Simulation summary

Crystal, Symmetry, Theory, Result, experiment
rhombohedral antimony tritelluride, R-3m, OFR2, elastic modulus C33 18.2 GPa; elastic modulus C44 11.8 GPa; elastic modulus C66 25.1 GPa, -
rock-salt yttrium monosulphide, Fm-3m, HSEsol, Debye temperature 389 K, "Debye temperature 387 K (NaCl structure, from elastic constants)"